Compound; Space group; System; Functional; Cubic anharmonic force as a percentage of the harmonic force at classical thermal displacements; Four-phonon percentage of the total scattering rate of heat-carrying phonons; 100 × κC/(κP + κC)
cubic ordered Mg0.75Hg0.25S; P-43m; at 300 K; r2SCAN meta-GGA; 23; 23; 4